Computed values

- Ti2InN MAX phase: r2SCAN meta-GGA relative width of the superconducting gap distribution on the Fermi surface in r2SCAN, with any spin-orbit coupling correction 119 %, intrinsic London penetration depth from r²SCAN, with any correction for spin-orbit coupling 70 nm, clean-limit coherence length (r2SCAN, with any SOC correction) 327 nm, λ × mean-squared phonon energy from r2SCAN (SOC correction included, if any) 537 meV², ω_log 27.7 meV
- HoNiC2 (Amm2): r2SCAN meta-GGA relative width of the superconducting gap distribution on the Fermi surface in r2SCAN, with any spin-orbit coupling correction 41 %, intrinsic London penetration depth from r²SCAN, with any correction for spin-orbit coupling 76 nm, clean-limit coherence length (r2SCAN, with any SOC correction) 152 nm, λ × mean-squared phonon energy from r2SCAN (SOC correction included, if any) 953 meV², logarithmic moment ω_log of the Eliashberg spectral function at the r2SCAN level, after any spin-orbit correction 19.4 meV
- Ho2Zn (I4/mmm): r2SCAN meta-GGA relative width of the superconducting gap distribution on the Fermi surface in r2SCAN, with any spin-orbit coupling correction 50 %, intrinsic London penetration depth from r²SCAN, with any correction for spin-orbit coupling 96 nm, clean-limit coherence length (r2SCAN, with any SOC correction) 30 nm, twice the first moment of the Eliashberg function α²F(ω) 89 meV², logarithmic moment ω_log of the Eliashberg spectral function at the r2SCAN level, after any spin-orbit correction 8.3 meV
- La4N3F (Cmmm): r2SCAN meta-GGA relative width of the superconducting gap distribution on the Fermi surface in r2SCAN, with any spin-orbit coupling correction 71 %, intrinsic London penetration depth from r²SCAN, with any correction for spin-orbit coupling 56 nm, clean-limit coherence length (r2SCAN, with any SOC correction) 381 nm, λ × mean-squared phonon energy from r2SCAN (SOC correction included, if any) 361 meV², logarithmic moment ω_log of the Eliashberg spectral function at the r2SCAN level, after any spin-orbit correction 22.9 meV
- Ti4CN3 (R-3m): r2SCAN meta-GGA relative width of the superconducting gap distribution on the Fermi surface in r2SCAN, with any spin-orbit coupling correction 44 %, intrinsic London penetration depth from r²SCAN, with any correction for spin-orbit coupling 39 nm, clean-limit coherence length (r2SCAN, with any SOC correction) 94 nm, λ × mean-squared phonon energy from r2SCAN (SOC correction included, if any) 1184 meV², logarithmic moment ω_log of the Eliashberg spectral function at the r2SCAN level, after any spin-orbit correction 36.3 meV
- ordered Zr0.25Ti0.75N (Pm-3m): r2SCAN meta-GGA relative width of the superconducting gap distribution on the Fermi surface in r2SCAN, with any spin-orbit coupling correction 31 %, λL (clean limit) 36 nm, clean-limit coherence length (r2SCAN, with any SOC correction) 33 nm, λ × mean-squared phonon energy from r2SCAN (SOC correction included, if any) 1154 meV², logarithmic moment ω_log of the Eliashberg spectral function at the r2SCAN level, after any spin-orbit correction 27.4 meV
- La3RuAg (Pnma): r2SCAN meta-GGA relative width of the superconducting gap distribution on the Fermi surface in r2SCAN, with any spin-orbit coupling correction 24 %, intrinsic London penetration depth from r²SCAN, with any correction for spin-orbit coupling 120 nm, clean-limit coherence length (r2SCAN, with any SOC correction) 74 nm, λ × mean-squared phonon energy from r2SCAN (SOC correction included, if any) 54 meV², ω_log 6.4 meV
- GaTi3N2 (P6_3/mmc): r2SCAN meta-GGA relative width of the superconducting gap distribution on the Fermi surface in r2SCAN, with any spin-orbit coupling correction 42 %, intrinsic London penetration depth from r²SCAN, with any correction for spin-orbit coupling 90 nm, clean-limit coherence length (r2SCAN, with any SOC correction) 41 nm, λ × mean-squared phonon energy from r2SCAN (SOC correction included, if any) 1200 meV², ω_log 35.6 meV
- CuAs (P63/mmc): r2SCAN meta-GGA relative width of the superconducting gap distribution on the Fermi surface in r2SCAN, with any spin-orbit coupling correction 38 %, intrinsic London penetration depth from r²SCAN, with any correction for spin-orbit coupling 35 nm, clean-limit coherence length (r2SCAN, with any SOC correction) 130 nm, λ × mean-squared phonon energy from r2SCAN (SOC correction included, if any) 147 meV², logarithmic moment ω_log of the Eliashberg spectral function at the r2SCAN level, after any spin-orbit correction 10.9 meV
- Mo3B4 (Immm): r2SCAN meta-GGA relative width of the superconducting gap distribution on the Fermi surface in r2SCAN, with any spin-orbit coupling correction 49 %, intrinsic London penetration depth from r²SCAN, with any correction for spin-orbit coupling 44 nm, clean-limit coherence length (r2SCAN, with any SOC correction) 33 nm, λ × mean-squared phonon energy from r2SCAN (SOC correction included, if any) 1064 meV², ω_log 25.5 meV
- Ti4CuO2 (Cmcm): r2SCAN meta-GGA relative width of the superconducting gap distribution on the Fermi surface in r2SCAN, with any spin-orbit coupling correction 57 %, intrinsic London penetration depth from r²SCAN, with any correction for spin-orbit coupling 82 nm, clean-limit coherence length (r2SCAN, with any SOC correction) 66 nm, λ × mean-squared phonon energy from r2SCAN (SOC correction included, if any) 494 meV², ω_log 20.4 meV
- SrLaGa3 (Cmcm): r2SCAN meta-GGA relative width of the superconducting gap distribution on the Fermi surface in r2SCAN, with any spin-orbit coupling correction 36 %, intrinsic London penetration depth from r²SCAN, with any correction for spin-orbit coupling 91 nm, clean-limit coherence length (r2SCAN, with any SOC correction) 345 nm, twice the first moment of the Eliashberg function α²F(ω) 83.1 meV², logarithmic moment ω_log of the Eliashberg spectral function at the r2SCAN level, after any spin-orbit correction 11.1 meV
- Ti3GeN2 (P6_3/mmc): r2SCAN meta-GGA relative width of the superconducting gap distribution on the Fermi surface in r2SCAN, with any spin-orbit coupling correction 54 %, λL (clean limit) 67 nm, clean-limit coherence length (r2SCAN, with any SOC correction) 108 nm, λ × mean-squared phonon energy from r2SCAN (SOC correction included, if any) 857 meV², logarithmic moment ω_log of the Eliashberg spectral function at the r2SCAN level, after any spin-orbit correction 31.3 meV
- ordered Mg0.5Zn0.5Ni3N (Fm-3m): r2SCAN meta-GGA relative width of the superconducting gap distribution on the Fermi surface in r2SCAN, with any spin-orbit coupling correction 89 %, intrinsic London penetration depth from r²SCAN, with any correction for spin-orbit coupling 81 nm, clean-limit coherence length (r2SCAN, with any SOC correction) 17 nm, λ × mean-squared phonon energy from r2SCAN (SOC correction included, if any) 475 meV², logarithmic moment ω_log of the Eliashberg spectral function at the r2SCAN level, after any spin-orbit correction 13.8 meV
- AlTi3N4 (Pm-3m): r2SCAN meta-GGA relative width of the superconducting gap distribution on the Fermi surface in r2SCAN, with any spin-orbit coupling correction 96 %, intrinsic London penetration depth from r²SCAN, with any correction for spin-orbit coupling 39 nm, clean-limit coherence length (r2SCAN, with any SOC correction) 52 nm, λ × mean-squared phonon energy from r2SCAN (SOC correction included, if any) 1119 meV², logarithmic moment ω_log of the Eliashberg spectral function at the r2SCAN level, after any spin-orbit correction 30.6 meV, clean-limit depairing current density 129 MA/cm²
- Sc2RhAl (P4/mmm): r2SCAN meta-GGA relative width of the superconducting gap distribution on the Fermi surface in r2SCAN, with any spin-orbit coupling correction 199 %, intrinsic London penetration depth from r²SCAN, with any correction for spin-orbit coupling 55 nm, clean-limit coherence length (r2SCAN, with any SOC correction) 263 nm, twice the first moment of the Eliashberg function α²F(ω) 164 meV², logarithmic moment ω_log of the Eliashberg spectral function at the r2SCAN level, after any spin-orbit correction 10.6 meV
- PrZrN2 (R-3m): r2SCAN meta-GGA relative width of the superconducting gap distribution on the Fermi surface in r2SCAN, with any spin-orbit coupling correction 39 %, intrinsic London penetration depth from r²SCAN, with any correction for spin-orbit coupling 43 nm, clean-limit coherence length (r2SCAN, with any SOC correction) 221 nm, λ × mean-squared phonon energy from r2SCAN (SOC correction included, if any) 806 meV², ω_log 29.7 meV